## CuBiSeO in P4/nmm, no. 129, (1 0 0)-oriented surface, 3.9 Å slab
LDA results
mean distance to the closest neighbouring atom: 2.196 angstrom
film thickness t from the outermost nuclear positions: 2.069 angstrom
minimum nearest-neighbour distance: 2.081 angstrom

## TaSiC2 in R3m, no. 160, (11-20)-oriented surface, 9.6 Å slab
PBE results
mean distance to the closest neighbouring atom: 1.916 angstrom
film thickness t from the outermost nuclear positions: 8.213 angstrom
minimum nearest-neighbour distance: 1.810 angstrom

## ordered PbZr0.5Ti0.5O3 in Amm2, no. 38, (0 1 0)-oriented surface, 16.1 Å slab
PBE results
mean distance to the closest neighbouring atom: 2.029 angstrom
film thickness t from the outermost nuclear positions: 15.61 angstrom
minimum nearest-neighbour distance: 1.745 angstrom

## Ga2Pd2Sm in I4/mmm, no. 139, (1 0 0)-oriented surface, 4.1 Å slab
LDA results
mean distance to the closest neighbouring atom: 2.555 angstrom
film thickness t from the outermost nuclear positions: 2.600 angstrom
minimum nearest-neighbour distance: 2.440 angstrom

## ZrO2 (zirconium dioxide), thin (100)-oriented layer, approx. thickness 7 Å, S instead of the outermost O
PBE results
mean distance to the closest neighbouring atom: 2.144 angstrom
distance between the outermost atomic planes: 7.914 angstrom
distance from a substituted site to the nearest host atom in the film: 2.439 angstrom

## Sb2Ge3O9 in P6_3/m, no. 176, 2D slab, thickness of 2 layers
r²SCAN+D3(BJ) results
mean distance to the closest neighbouring atom: 1.776 angstrom
distance between the outermost atomic planes: 9.682 angstrom
mean layer spacing: 4.771 angstrom

## Nb3Te4 in P63/m, (0001) surface, 7.2 Å film
PBEsol results
mean distance to the closest neighbouring atom: 2.700 angstrom
film thickness t from the outermost nuclear positions: 5.972 angstrom
minimum nearest-neighbour distance: 2.619 angstrom

## V3CN2 in P-3m1, no. 164, (10-10)-oriented surface, 5.1 Å slab
PBE results
mean distance to the closest neighbouring atom: 1.873 angstrom
film thickness t from the outermost nuclear positions: 4.116 angstrom
minimum nearest-neighbour distance: 1.811 angstrom